Formula & System & Method & Remark & Result \\
\hline
aqueous HBr + Ti(OH)$_{3}$(NHTi(OH)$_{3}$) reaction that gives Ti(OH)$_{3}$(NH$_{2}$) + TiBr(OH)$_{3}$ & 1 M undissociated species in pure water, implicit solvent only & ωB97M-V/SMD//B3LYP-D4 & checked against only a few measurements & free energy of reaction ΔG$_{r}$ (T = 25 °C) -111.7 kJ mol⁻¹; electronic reaction energy -105.8 kJ mol⁻¹ \\
aqueous reaction HF + H6O5Si3 (SMILES O[Si]1(O)O[SiH2]O[SiH2]O1) → SiF(OH)2(OSiH2OSiH2OH) & 1 M undissociated species in pure water, implicit solvent only & r²SCAN-D4/SMD//B3LYP-D4 & checked against only a few measurements; the continuum hydrates HF too weakly & free energy of reaction ΔG$_{r}$ (T = 25 °C) -27.4 kJ mol⁻¹ \\
aqueous-phase reaction between CH$_{3}$C(O)OOH and SiF$_{3}$(CH$_{3}$) forming CH$_{3}$COOH and SiF$_{3}$(OCH$_{3}$) & 1 M undissociated species in pure water, implicit solvent only & r²SCAN-D4/SMD//B3LYP-D4 & checked against only a few measurements & free energy of reaction ΔG$_{r}$ (T = 25 °C) -297.5 kJ mol⁻¹ \\
aqueous-phase reaction between HF and Ge(OH)$_{3}$(GeH$_{3}$) forming GeH$_{4}$ and GeF(OH)$_{3}$ & 1 M undissociated species in pure water, implicit solvent only & LC-ωPBE-D3(BJ)/SMD//B3LYP-D4 & checked against only a few measurements; the continuum hydrates HF too weakly & free energy of reaction ΔG$_{r}$ (T = 25 °C) -30.4 kJ mol⁻¹ \\
aqueous-phase reaction between HF and SiHCl(SiH$_{3}$)$_{2}$ forming HCl and SiHF(SiH$_{3}$)$_{2}$ & 1 M undissociated species in pure water, implicit solvent only & ωB97M-V/SMD//B3LYP-D4 & checked against only a few measurements; the continuum hydrates HF too weakly & free energy of reaction ΔG$_{r}$ (T = 25 °C) -15.4 kJ mol⁻¹; electronic reaction energy -9.7 kJ mol⁻¹ \\
aqueous-phase reaction between H$_{2}$O and Ti(OH)$_{3}$(OTiF$_{3}$) forming TiF$_{3}$(OH) and Ti(OH)$_{4}$ & 1 M undissociated species in pure water, implicit solvent only & LC-ωPBE-D3(BJ)/SMD//B3LYP-D4 & checked against only a few measurements & free energy of reaction ΔG$_{r}$ (T = 25 °C) 16.0 kJ mol⁻¹ \\
aqueous-phase reaction between H$_{2}$O and Si(OH)$_{3}$(CH$_{2}$OH) forming CH$_{3}$OH and Si(OH)$_{4}$ & 1 M undissociated species in pure water, implicit solvent only & ωB97M-V/SMD//B3LYP-D4 & checked against only a few measurements & free energy of reaction ΔG$_{r}$ (T = 25 °C) -118.3 kJ mol⁻¹; electronic reaction energy -108.9 kJ mol⁻¹ \\
aqueous HCl + Mo(O)$_{2}$(OH)(OMo(O)$_{2}$(OH)) reaction that gives Mo(O)$_{2}$Cl(OH) + Mo(O)$_{2}$(OH)$_{2}$ & 1 M undissociated species in pure water, implicit solvent only & ωB97M-V/SMD//B3LYP-D4 & checked against only a few measurements & free energy of reaction ΔG$_{r}$ (T = 25 °C) -11.8 kJ mol⁻¹; electronic reaction energy -9.3 kJ mol⁻¹ \\
aqueous-phase reaction between CH$_{3}$C(O)OOH and Si(GeH$_{3}$)(OSiH$_{3}$)$_{3}$ forming CH$_{3}$COOH and Si(OGeH$_{3}$)(OSiH$_{3}$)$_{3}$ & 1 M undissociated species in pure water, implicit solvent only & PBE0-D3(BJ)/SMD//B3LYP-D4 & checked against only a few measurements & free energy of reaction ΔG$_{r}$ (T = 25 °C) -454.6 kJ mol⁻¹ \\
aqueous-phase reaction between Br$_{2}$ and In(OH)$_{2}$(NH$_{2}$)(H$_{2}$O) forming NH$_{2}$Br and InBr(OH)$_{2}$(H$_{2}$O) & 1 M undissociated species in pure water, implicit solvent only & LC-ωPBE-D3(BJ)/SMD//B3LYP-D4 & checked against only a few measurements & free energy of reaction ΔG$_{r}$ (T = 25 °C) -17.7 kJ mol⁻¹ \\
aqueous-phase reaction between HF and Si$_{2}$H$_{6}$ forming SiH$_{3}$F and SiH$_{4}$ & 1 M undissociated species in pure water, implicit solvent only & r²SCAN-D4/SMD//B3LYP-D4 & checked against only a few measurements; the continuum hydrates HF too weakly & free energy of reaction ΔG$_{r}$ (T = 25 °C) -108.8 kJ mol⁻¹ \\
the aqueous reaction H2O + [PH(O)2(OPH(O)2)]²⁻ → [PH(O)2(OH)]⁻ + [PH(O)2(OH)]⁻ & undissociated molecules at 1 mol/L in pure water, no explicit solvent & PBE0-D3(BJ)/SMD//B3LYP-D4 & checked against only a few measurements; continuum solvation is poor at so high a charge & free energy of reaction ΔG$_{r}$ (T = 25 °C) -13.1 kJ mol⁻¹ \\
aqueous-phase reaction between HF and Si(NH$_{2}$)$_{3}$(OSiF$_{3}$) forming SiF$_{4}$ and Si(OH)(NH$_{2}$)$_{3}$ & 1 M undissociated species in pure water, implicit solvent only & r²SCAN-D4/SMD//B3LYP-D4 & checked against only a few measurements; the continuum hydrates HF too weakly & free energy of reaction ΔG$_{r}$ (T = 25 °C) -5.2 kJ mol⁻¹ \\
the aqueous reaction CH3C(O)OOH + H14Si9 (SMILES [SiH2]1[SiH]2[SiH2][SiH]3[SiH2][SiH]1[SiH2][SiH]3[SiH2]2) → CH3COOH + H14OSi9 (SMILES O[Si]12[SiH2][SiH]3[SiH2][SiH]([SiH2][SiH]1[SiH2]3)[SiH2]2) & undissociated molecules at 1 mol/L in pure water, no explicit solvent & ωB97M-V/SMD//B3LYP-D4 & checked against only a few measurements & free energy of reaction ΔG$_{r}$ (T = 25 °C) -397.9 kJ mol⁻¹; electronic reaction energy -405.8 kJ mol⁻¹ \\
aqueous HF + SiF$_{2}$(NH$_{2}$)(N(SiH$_{3}$)$_{2}$) reaction that gives SiF$_{3}$(NH$_{2}$) + SiH$_{3}$(NHSiH$_{3}$) & 1 M undissociated species in pure water, implicit solvent only & ωB97M-V/SMD//B3LYP-D4 & checked against only a few measurements; the continuum hydrates HF too weakly & free energy of reaction ΔG$_{r}$ (T = 25 °C) -66.1 kJ mol⁻¹; electronic reaction energy -51.6 kJ mol⁻¹ \\
aqueous-phase reaction between HF and Si(NH$_{2}$)$_{3}$(NHSiF$_{3}$) forming SiF$_{3}$(NH$_{2}$) and SiF(NH$_{2}$)$_{3}$ & 1 M undissociated species in pure water, implicit solvent only & ωB97M-V/C-PCM//B3LYP-D4 & checked against only a few measurements & free energy of reaction ΔG$_{r}$ (T = 25 °C) -85.7 kJ mol⁻¹ \\
aqueous-phase reaction of Ga(OH)$_{2}$(OGa(OH)$_{2}$(H$_{2}$O))(H$_{2}$O) with NH$_{3}$ to give Ga(OH)$_{2}$(NH$_{2}$)(H$_{2}$O) and Ga(OH)$_{3}$(H$_{2}$O) & 1 M undissociated species in pure water, implicit solvent only & DLPNO-CCSD(T)/CBS//B3LYP-D4 plus ωB97M-V/SMD solvation & checked against only a few measurements & free energy of reaction ΔG$_{r}$ (T = 25 °C) -7.1 kJ mol⁻¹ \\
aqueous-phase reaction [BF$_{2}$(OH)$_{2}$]⁻ + HF → [BF$_{3}$(OH)]⁻ + H$_{2}$O & 1 M undissociated species in pure water, implicit solvent only & PBE0-D3(BJ)/SMD//B3LYP-D4 & ωB97M-V favors borates' fluorination far too much, to judge by measurements; the continuum hydrates HF too weakly & free energy of reaction ΔG$_{r}$ (T = 25 °C) -51.0 kJ mol⁻¹ \\
the aqueous reaction H3PO4 + Si(OH)3(OBF(OH)) → P(O)(OH)2(OBF(OH)) + Si(OH)4 & undissociated molecules at 1 mol/L in pure water, no explicit solvent & ωB97M-V/SMD//B3LYP-D4 & checked against only a few measurements & free energy of reaction ΔG$_{r}$ (T = 25 °C) 7.8 kJ mol⁻¹; electronic reaction energy 10.2 kJ mol⁻¹ \\
aqueous-phase reaction between H$_{2}$O and Si(OH)$_{3}$(SiH$_{2}$OH) forming SiH$_{2}$(OH)$_{2}$ and SiH(OH)$_{3}$ & 1 M undissociated species in pure water, implicit solvent only & ωB97M-V/C-PCM//B3LYP-D4 & checked against only a few measurements & free energy of reaction ΔG$_{r}$ (T = 25 °C) -138.6 kJ mol⁻¹ \\
aqueous-phase reaction between H$_{2}$O$_{2}$ and InCl$_{2}$(AsH$_{2}$)(H$_{2}$O) forming H$_{2}$O and InCl$_{2}$(OAsH$_{2}$)(H$_{2}$O) & 1 M undissociated species in pure water, implicit solvent only & r²SCAN-D4/SMD//B3LYP-D4 & checked against only a few measurements & free energy of reaction ΔG$_{r}$ (T = 25 °C) -247.5 kJ mol⁻¹ \\
the aqueous reaction CH3C(O)OOH + GeF2(GeH3)2 → CH3COOH + GeF2(GeH3)(OGeH3) & undissociated molecules at 1 mol/L in pure water, no explicit solvent & DLPNO-CCSD(T)/CBS//B3LYP-D4 plus ωB97M-V/SMD solvation & checked against only a few measurements & free energy of reaction ΔG$_{r}$ (T = 25 °C) -383.7 kJ mol⁻¹ \\
the aqueous reaction HF + Ti(OH)3(OHf(OH)3) → HfF(OH)3 + Ti(OH)4 & undissociated molecules at 1 mol/L in pure water, no explicit solvent & PBE0-D3(BJ)/SMD//B3LYP-D4 & checked against only a few measurements; the continuum hydrates HF too weakly & free energy of reaction ΔG$_{r}$ (T = 25 °C) -37.7 kJ mol⁻¹ \\
H$_{3}$PO$_{4}$ + Si(OH)(OSiH$_{3}$)$_{3}$ = Si(OH)(OSiH$_{3}$)$_{2}$(OP(O)(OH)$_{2}$) + SiH$_{3}$(OH) (aqueous, forward reaction) & 1 M undissociated species in pure water, implicit solvent only & r²SCAN-D4/SMD//B3LYP-D4 & checked against only a few measurements & free energy of reaction ΔG$_{r}$ (T = 25 °C) 9.6 kJ mol⁻¹ \\